Calculated properties

Formula, Symmetry, Functional, Remark, Enthalpy of mixing ΔH_mix from the P1 end members SiO2 and CO2 [meV/atom]
C3O8Si, C2, r²SCAN, doubtful: the cell and its end members may not have kept one structure, 23.76